| Crystal | System | Functional | Remark | Adsorbate-induced VL shift vs. the surface before adsorption [eV] |
|---|---|---|---|---|
| Si(100)-(2×1):H with H–Si–Si–H dimers | adsorbed product of the step Si-H* + SiMe3(NMe2) → Si-SiMe3* + HNMe2, coverage 0.85 per nm² | r2SCAN on r2SCAN+rVV10 geometries | the product may have lower forms | -0.31 |
| non-crystalline SiO2 carrying 4.1 OH per nm² of surface | intact adsorbed EtCOOH, coverage 0.69 per nm² | r2SCAN on r2SCAN+rVV10 geometries | one small patch, and a learned potential made the glass; the surface is metastable, as it has a lower form | 0.05 |